{"formula": "Co₃NiPt₂", "sg": "C2/m", "xc": "GGA-PBEsol", "remark": "without LO-TO splitting", "highest optical phonon frequency at Γ [cm-1]": 282}